[EAM (force field)] Ti2MoCo (P4/mmm): GH = 57.80 GPa, Young's modulus (Voigt–Reuss–Hill average) = 152.7 GPa, c11 = 196.2 GPa, c12 = 114.7 GPa, c13 = 123.7 GPa, c33 = 168.0 GPa
[r2SCAN meta-GGA] W5Mo2C7 (Cm), +2.4% uniaxial strain along [001]: maximum first-shell C–neighbour separation r_max = 2.258 Å, average lateral strain = -0.493 %
[DFT-LDA] Mg₃SeTe₂ (No. 156), (0001) biaxial strain, ε = -1%: V/N = 30.2 Å^3/atom
[r2SCAN meta-GGA] ordered Sn₀.₂₅Si₀.₇₅O₂ (No. 12), atomic ordering with C2/m symmetry: total energy with respect to the P2/m-ordered phase = -8.485 meV/atom
[vdW-DF-cx] β-cadmium indium selenide (No. 82): theoretical band-gap energy = 0.83 eV; vs experiment: band gap = 1.3 eV (β, indirect, absorption edge)
[revPBE] hexagonal diamond Si (P63/mmc), -2.25% biaxial strain in the (0001) plane, other dimensions held: E_strained − E_unstrained = 15.61 meV/atom, mean in-plane normal stress in the tension-positive convention = -5.572 GPa
[DFT (PBEsol)] TaW₃Si₃Ge (No. 25): a = 2.734 Å, b = 4.842 Å, unit-cell edge length c = 9.050 Å, mass density = 12.33 g/cm^3, average nearest-neighbor distance = 2.609 Å, shortest Ta–neighbor distance in the first coordination shell = 2.671 Å
[DFT (PBE)] HfGe (F-43m): average nearest-neighbor distance = 2.646 Å, a = 6.110 Å, average nearest-neighbor distance at the 4-coordinate Hf site = 2.646 Å